| Compound | Symmetry | Case | Theory | Formation energy per atom [eV/atom] |
|---|---|---|---|---|
| FeCoGe4 | P4/nmm, no. 129 | - | r2SCAN | 0.30 |
| YPd3Ga2 | P6_3/mmc, no. 194 | - | r2SCAN | -0.85 |
| SrMnN2 | P2_1/c, no. 14 | - | r2SCAN | -0.81 |
| ordered Mg0.25Zn0.75S | Pmn2_1, no. 31 | - | r2SCAN | -1.14 |
| Pd3Au13 | C2/m, no. 12 | - | r2SCAN | -0.07 |
| ZrIn3 | I4/mmm, no. 139 | - | r2SCAN+rVV10 | -0.36 |
| Cu3Al4 | Ia-3d, no. 230 | - | r2SCAN | -0.19 |
| Sr24Nb15O60(SeO4) | R3m, no. 160 | - | r2SCAN | -3.06 |
| Cs2HfI6 | Fm-3m, no. 225 | - | r2SCAN | -1.46 |
| Ni40Si16O | C2/m | no spin | r2SCAN | -0.42 |
| PbGaO2 | R-3m, no. 166 | - | r2SCAN | -1.47 |
| trigonal PtBi2 | P31m, no. 157 | - | r2SCAN+D4 | -0.22 |